| formula | symmetry | functional | remark | transport spin polarization for the optimal current direction [%] | largest altermagnetic band splitting [eV] | average altermagnetic spin splitting [eV] |
|---|---|---|---|---|---|---|
| PdCuO2 | #141 | r2SCAN+U | not an altermagnet | 0.00 | 0.00 | 0.000 |